DFT results

Task: estimate the detailed balance with unit sticking on rev-vdW-DF2 result for SiCl3OH on Si-terminated tetragonal WSi2(112) (remark: this method missed its lab check on binding energies).
Answer: log10 of the rate constant for desorption in s⁻¹ at 200 °C 11.7, log10 of the rate constant for desorption in s⁻¹ at 300 °C 12.6 and log10 of the rate constant for desorption in s⁻¹ at 400 °C 13.1